DFT results

formula; case; theory; remark; result
•C≡Si3 defect near the interface of SiO2 on polar-face 4H-SiC in model 3; 1.0 Å into the 4H-SiC from interface 2, the C face, (000-1), of 4H-SiC against SiO2, Fermi level at the VBM of 4H-SiC, against H2 molecules; r²SCAN; "one site in one model; not checked against measurements"; "formation energy in charge state 0, referenced to the H-passivated site 2.13 eV; formation energy in charge state -1, referenced to the H-passivated site 3.61 eV"
O dangling bond (backed by one Si) near the interface of SiO2 on Si(001) under 1.5% biaxial compression; 5.4 Å deep in amorphous SiO2 measured from interface 1, Fermi level at the VBM of Si, H2 molecules as reservoir; HISS; "one site in one model; a nearby site is lower; a lower state of another sort isn't counted; not checked against measurements"; formation energy in charge state -1, referenced to the H-passivated site 3.28 eV